Sr₂TiNbO₆ (space group P4/mmm) by DFT (r2SCAN) → mean atomic volume 12.6 Å3/atom